r2SCAN on HSE06 geometries run on monoclinic HfO2 (P21/c, no. 14), pair made of carbon incorporated on the oxygen sublattice and calcium incorporated on the hafnium sublattice (CO–CaHf), charge -1, spin 1/2, on the O site with 3 Hf at a mean 2.08 Å, about C1 symmetry, nucleus: O with 1 C at 1.47 Å and 3 Hf at 2.19 to 2.23 Å, 1.47 Å from the atom with the most spin (remark: in a test radical the isotropic part was over 25% off the all-electron value) finished: Fermi contact hyperfine coupling a_iso of ¹⁷O = -21.0 MHz, ¹⁷O dipolar hyperfine coupling T (A∥ = a_iso + 2T) = -10.7 MHz
hybrid DFT (HSE06) run on alpha-Al2O3 (R-3c), Ca on Al's site next to interstitial H, charge +1, spin 1/2, about C1 symmetry, nucleus: O with 4 Al at 1.86 to 1.99 Å, 2.58 Å from the atom with the most spin finished: Fermi contact hyperfine coupling a_iso of ¹⁷O = -3.94 MHz, ¹⁷O dipolar hyperfine coupling T (A∥ = a_iso + 2T) = -5.09 MHz, ¹⁷O NQCC = 2.17 MHz, asymmetry parameter η = 0.54, Voronoi atomic spin population ρ = 0.027 electrons, PAW-sphere s spin population of the atom = 0.001 electrons